Computed values

formula & symmetry & functional & remark & mixing enthalpy with respect to P4/mmm WRu2Ni and P4/mmm WPt2Ni [meV/atom] \\
\hline
orthorhombic Ni2Pt3RuW2 & Fmmm, No. 69 & r²SCAN & doubtful: the cell and its end members may not have kept one structure & -21.31 \\
orthorhombic NiPtRuW & Pmmm, No. 47 & optB86b-vdW & doubtful: it includes the strain energy of another functional's geometry & -75.42 \\